DFT results

formula & system & theory & remark & transition level ε(+1/-1) measured down from the CBM [eV] \\
\hline
nitrogen incorporated in place of oxygen in a low-density amorphous InGaZnO₄ network (mass density 5.53 g/cm³) & at an O site originally bonded to Ga at 1.88 Å, Zn at 1.99 Å, Ga at 2.02 Å, In at 2.31 Å & r²SCAN & a learned potential made the glass; not checked against measurements, and a related check on crystals missed; the RPA puts such levels lower in energy; one site in one model & 0.68 \\